Calculated properties

GGA-PBEsol run on RuCo₃Al₄ intermetallic (P4/mmm, no. 123) finished: lattice constant a = 2.874 Å, lattice constant c = 11.48 Å, density = 6.752 g/cm³, mean distance to the nearest neighbour = 2.477 Å, shortest distance between two atoms = 2.458 Å
GGA-PBE run on alpha-SnS (Pnma), (010) surface, 6.0 Å film finished: surface energy = 0.4 J/m2
PBE+D3(BJ) run on SnTiS₃Se (P3m1, no. 156), Te_Se, sublattice concentration 1/4 finished: substitution energy = 0.5 eV
SevenNet-l3i5 (machine-learned potential) run on Al₃P₂As (112̄0) (P3m1, no. 156), slab thickness = 3.9 Å finished: surface energy = 0.7 J/m2
PBE+D3(BJ) run on PbSiAs₂ (R3m, no. 160), atomically thin sheet, 2L finished: cleavage energy = 0.3 J/m2
DFT-LDA run on InAuSb₂ (indium gold antimonide) (R3m, no. 160), Sn_In, sublattice concentration 1/7 (remark: doubtful: it includes the strain energy of another functional's geometry) finished: substitution energy = -0.3 eV
DFT-LDA run on NiO (nickel oxide) (I4/mmm, no. 139), Sb_Ni, sublattice concentration 1/16 (remark: not the ground state) finished: density of states within about 0.4 eV of the Fermi level = 1.139 states/eV per atom, spin polarisation near the Fermi level = -34.32 %, net spin moment of the cell = 13.02 μB, largest spin moment on one atom = 1.179 μB
GGA-PBEsol run on Cu₂Al₃ intermetallic (P3̄m1, no. 164), (101̄0) face, slab thickness = 7.2 Å finished: work function = 4.4 eV
MACE-MPA-0 (machine-learned potential) run on YSc₂N₃ (yttrium scandium nitride) (C2/m, no. 12), O_N (site 3 of 4), sublattice concentration 1/12 finished: substitution energy = -3.5 eV
PET-OMat-S (machine-learned potential) run on Si₄Sn₃Ge (P4̄3m, no. 215), neutral V_Si, 32-atom supercell, elemental reference states finished: formation energy = 1.6 eV
PBE0 run on TiMg₂GeO₆ (R3, no. 146) (remark: doubtful: it includes the strain energy of another functional's geometry) finished: energy of mixing from MgTiO3 and MgGeO3 in the R-3 structure = 24.96 meV/atom
PET-OMAD-S (machine-learned potential) run on CSi5 (P3m1), neutral Si vacancy (site 5 of 5), 24-atom cell, Si-rich finished: formation energy = 2.3 eV
GGA-PBEsol run on Ti₂Si₃C₅ (R3m, no. 160), In_Ti (site 2 of 2), In doping level: 16.7% finished: theoretical widest gap near the Fermi level = 1.087 eV, theoretical gap between filled and empty levels = 0.000 eV
SevenNet-0 (machine-learned potential) run on β-GaS, atomically thin sheet, number of layers: 1 (remark: doubtful: it includes the strain energy of another functional's geometry) finished: formation energy = -0.7 eV/atom
GGA-PBEsol run on 1T-NbS2 (P-3m1), sheet, 5 layers finished: theoretical band gap = 0.0 eV; vs experimental value: bulk NbS2 (phase not stated): band gap 0 eV (a metal, no gap)
DFT-LDA run on vacancy-ordered double perovskite Rb₂TeCl₆ (111), slab thickness = 18.3 Å finished: ionization energy = 6.3 eV
GGA-PBEsol run on Na₄HgP₂ (sodium mercury phosphide) (R3̄m, no. 166), neutral Pᵢ, calculated in a cell of 28 atoms finished: net spin moment of the cell = 1 μB, largest spin moment on one atom = 0.166 μB
GGA-PBEsol run on AgCu₂Cl₃ (silver copper chloride) (I4̄m2, no. 119), (100) face, slab thickness = 3.8 Å finished: ionization energy = 4.9 eV
mBJ run on CdP₂ (cadmium phosphide) (Pna2₁, no. 33), neutral Pᵢ, calculated in a cell of 24 atoms (remark: doubtful) finished: net spin moment of the cell = 0.333 μB, largest spin moment on one atom = 0.087 μB
GGA-PBEsol run on zinc-blende SiGe (110), 17.6-Å-thick slab passivated with hydrogen finished: distance between the film's outermost nuclei other than H = 15.61 Å, shortest distance between two atoms other than H = 2.383 Å
MACE-MPA-0 (machine-learned potential) run on MgZnO₂ (magnesium zinc oxide) (Pm, no. 6) finished: formation energy = -2.1 eV/atom
HSE06@PBE run on Zn₃Cd₃S₅Se (P3m1, no. 156) finished: theoretical widest gap near the Fermi level = 2.224 eV, theoretical gap between filled and empty levels = 2.224 eV
MACE-MPA-0 (machine-learned potential) run on IrMn intermetallic (P4/mmm, no. 123), (110) face, slab thickness = 3.7 Å finished: surface energy = 2.3 J/m2
SCAN run on In₃PAsSb (010) (Cm, no. 8), slab thickness = 8.9 Å finished: ionization energy = 5.0 eV
PBE+D3 run on BiSbSeTe₂ (C2/m, no. 12), atomically thin sheet, number of layers: 1 finished: mean electron effective mass = 0.10 m_e
PET-OMAD-S (machine-learned potential) run on Y₂ScGaN₄ (yttrium scandium gallium nitride) (R3m, no. 160), (112̄0) face, slab thickness = 8.2 Å finished: surface energy = 2.0 J/m2
GGA-PBE run on Hf₂Ni₂Al intermetallic (P4/mbm, no. 127), (100) face, slab thickness = 10.5 Å finished: mean distance to the nearest neighbour = 2.567 Å, distance between the film's outermost nuclei = 9.011 Å, shortest distance between two atoms = 2.495 Å
r²SCAN run on LiMn₂InTe₄ (lithium manganese indium telluride) (I4̄2m, no. 121), neutral V_Mn, calculated in a cell of 32 atoms finished: net spin moment of the cell = 2.996 μB, largest spin moment on one atom = 4.352 μB
GGA-PBE run on α-Na₃PS₄ finished: formation energy = -0.9 eV/atom
GGA-PBEsol run on GeSi₂C₂Sn (112̄0) (P3m1, no. 156), slab thickness = 5.3 Å finished: electron affinity = 4.5 eV
rev-vdW-DF2 run on GaSnTe₂ (gallium tin telluride) (P4/mmm, no. 123), (110) face, slab thickness = 6.1 Å (remark: doubtful: it includes the strain energy of another functional's geometry) finished: surface energy = 0.3 J/m2
PBE+D3(BJ) run on HfSn₃S₈ (hafnium tin sulfide) (Cm, no. 8), neutral Snᵢ, 24-atom supercell, elemental reference states (remark: doubtful) finished: formation energy = -0.1 eV